Computed values

Task: estimate the HSE result for CoPd2NiGe8 [C2] (remark: doubtful: it includes the strain energy of another functional's geometry).
Answer: formation energy per atom -0.13 eV atom⁻¹